Calculated properties

Compound & Space group & Theory & Result \\
\hline
HfNb$_2$TiC$_4$ & R3m, rhombohedral & r2SCAN meta-GGA & calculated VBM–CBM gap 0.0 eV \\
wurtzite AlAs & - & CHGNet 0.3.0 (machine-learned potential) & frequency of the lowest Γ-point optical mode (negative values denote imaginary frequencies) 53.01 cm^-1 \\
ordered CoGe$_{0.5}$Si$_{0.5}$ & P2$_1$, monoclinic & DFT (PBEsol) & atomic volume 11 Å³/atom \\
Ti$_2$NbMoC$_4$ & R3m, rhombohedral & PET-OMat-S (machine-learned potential) & elastic stiffness c44 189.0 GPa; VRH Poisson's ratio 0.248; longitudinal wave velocity of the polycrystalline aggregate 8.795 km s⁻¹; shear sound speed (polycrystalline) 5.090 km s⁻¹; Θ$_D$ (elastic) 766.8 K \\